Calculated properties

Task: estimate the LAK result for a (110)-oriented surface of perite (BiClO2Pb) (10.2 Å thick layer).
Answer: valence band maximum below the vacuum level 5.49 eV

Task: estimate the BLYP result for CMgN2(11-20) surface (space group R-3m, rhombohedral) (6.5 Å thick layer).
Answer: valence band maximum below the vacuum level 5.40 eV

Q: What does HSE give for O6ScTaZr(100) surface (space group P42nm, tetragonal) (9.6 Å thick layer)?
A: The valence band maximum below the vacuum level is 8.78 eV.

Q: What does r²SCAN give for the (010) surface of In4GaP4As (space group Imm2) (6.2 Å film)?
A: The valence band maximum below the vacuum level is 5.23 eV.

Task: estimate the GGA-PBEsol result for ordered HgSe0.5Te0.5(100) surface (space group P-4m2, tetragonal) (11.2 Å thick layer).
Answer: valence band maximum below the vacuum level 4.94 eV

Q: What does r2SCAN+rVV10 give for an ultrathin sheet of Se4TeZr (space group C2/m, monoclinic) (1L)?
A: The valence band maximum below the vacuum level is 5.83 eV.

Q: What does HSE give for a slab cut parallel to the (100) plane of AgAlO2 (ca. 11 Å thick, outermost silver exchanged for sodium)?
A: The valence band maximum below the vacuum level is 5.84 eV.

Q: What does HSE06+D3(BJ) give for an ultrathin sheet of ordered HfS1.4Se0.6 (space group Cm, monoclinic) (1L)?
A: The valence band maximum below the vacuum level is 6.55 eV.

Q: What does r²SCAN give for EuH2(010) surface (space group Pnma, orthorhombic) (3.6 Å thick layer)?
A: The valence band maximum below the vacuum level is 2.25 eV.

Task: estimate the optPBE-vdW result for AgS2Sb(100) surface (space group Pnma, orthorhombic) (15.4 Å thick layer).
Answer: valence band maximum below the vacuum level 5.70 eV

Q: What does r2SCAN+rVV10 give for an ultrathin sheet of ordered In0.5Al0.5Cl3 (space group C2, monoclinic) (4-layer slab)?
A: The valence band maximum below the vacuum level is 8.23 eV.

Task: estimate the HSE result for Al2GaP3(010) surface (space group Cmc21, orthorhombic) (10.0 Å thick layer).
Answer: valence band maximum below the vacuum level 6.02 eV

Task: estimate the optB88-vdW result for Pb4SSe4Sn(010) surface (space group C2/m, monoclinic) (4.3 Å thick layer).
Answer: valence band maximum below the vacuum level 4.73 eV

Task: estimate the GGA-PBEsol result for ordered GaP0.8As0.2(100) surface (space group I-4m2, tetragonal) (7.8 Å thick layer).
Answer: valence band maximum below the vacuum level 5.22 eV

Q: What does HSEsol give for α-PbCl2-type F2Mn(001) surface (3.4 Å thick layer) (remark: not the ground state)?
A: The valence band maximum below the vacuum level is 7.51 eV.

Q: What does r²SCAN give for a sheet of ZrP2O6F2?
A: The valence band maximum below the vacuum level is 8.30 eV.

Q: What does HSE06+D3 give for an ultrathin sheet of Ga2Se5 (space group C2/m, monoclinic) (1L)?
A: The valence band maximum below the vacuum level is 5.98 eV.

Q: What does HISS give for CsNaTe(100) surface (space group P4/nmm, tetragonal) (7.9 Å thick layer)?
A: The valence band maximum below the vacuum level is 4.41 eV.

Q: What does HSE give for a neutral vacant Se site (VSe) (site 3 of 3) in a sheet of ordered In0.5Ga0.5Se0.75Te0.25 (32 atoms per supercell) (remark: doubtful)?
A: The valence band maximum below the vacuum level is 5.88 eV.

Task: estimate the r²SCAN result for ordered Cs0.8K0.2Au(110) surface (space group P4/mmm, tetragonal) (11.7 Å thick layer).
Answer: valence band maximum below the vacuum level 3.38 eV

Task: estimate the GGA-PBEsol result for the (11-20) surface of Mg2HgZnTe4 (space group P3m1) (9.0 Å film).
Answer: valence band maximum below the vacuum level 5.48 eV

Q: What does GGA-PBEsol give for Cd3S2Se(010) surface (space group Cc, monoclinic) (7.3 Å thick layer)?
A: The valence band maximum below the vacuum level is 5.84 eV.

Task: estimate the GGA-PBEsol result for scheelite-type GeHfO4(101) surface (13.2 Å thick layer).
Answer: valence band maximum below the vacuum level 6.25 eV

Task: estimate the GGA-PBEsol result for CsNbTe4Tl2(100) surface (space group I-42m, tetragonal) (12.3 Å thick layer).
Answer: valence band maximum below the vacuum level 5.14 eV

Q: What does rev-vdW-DF2 give for Br2CaHg(11-20) surface (space group R-3m, rhombohedral) (14.5 Å thick layer) (remark: doubtful: the result may owe much to the strain of another method's geometry)?
A: The valence band maximum below the vacuum level is 4.82 eV.

Task: estimate the HSE06+D3 result for a sheet of Mo2S3Se (space group Pmc21) (4 layers) (remark: doubtful).
Answer: valence band maximum below the vacuum level 6.18 eV

Q: What does LDA give for AsBe2PSr(100) surface (space group I4mm, tetragonal) (3.7 Å thick layer) (remark: doubtful: the cells may differ in a second way, such as a distortion that only some of them made, so their differences needn't come from the stated change)?
A: The valence band maximum below the vacuum level is 4.69 eV.

Q: What does HISS+SOC give for O7Sr2V2(110) surface (space group C2/m, monoclinic) (17.6 Å thick layer)?
A: The valence band maximum below the vacuum level is 7.94 eV.

Q: What does HSE give for a sheet of CrSeI (space group Pmmn) (2 layers)?
A: The valence band maximum below the vacuum level is 6.04 eV.

In experiments on CaF2 (Fm-3m), the ionisation energy is 11.96 eV (printed as work function, counted from valence band top).
Task: estimate the r2SCAN+rVV10 result for fluorite CaF2(311) surface (6.5 Å thick layer).
Answer: valence band maximum below the vacuum level 8.34 eV

Task: estimate the r²SCAN result for Ga2GeSe(110) surface (space group I-42d, tetragonal) (8.1 Å thick layer).
Answer: valence band maximum below the vacuum level 5.03 eV

Q: What does HSE give for an ultrathin sheet of Ga3SSeTe (remark: doubtful)?
A: The valence band maximum below the vacuum level is 5.73 eV.